r2SCAN + SOC gives K2(H6TeO6)(NO3)2·2H2O (P21/c) a valence spin splitting of 0.00 meV, a valence spin splitting coefficient α of 0.00 eV Å, a conduction spin splitting of 0.00 meV and a conduction spin splitting coefficient α of 0.00 eV Å. r2SCAN + SOC predicts that CeCsF5 (P21/c) has a valence spin splitting of 0.00 meV, a valence spin splitting coefficient α of 0.00 eV Å, a conduction spin splitting of 0.00 meV and a conduction spin splitting coefficient α of 0.00 eV Å.